First-principles data

| compound | space group | method | NN H–N separation [Å] | NN C–H separation [Å] | NN C–O separation [Å] | nearest-neighbour spacing d(C–C) [Å] | NN C–F separation [Å] | NN C–Br separation [Å] |
|---|---|---|---|---|---|---|---|---|
| C8H9BrF3NO | P1 | r²SCAN+rVV10 | 1.02 | 1.09 | 1.23 | 1.33 | 1.33 | 1.91 |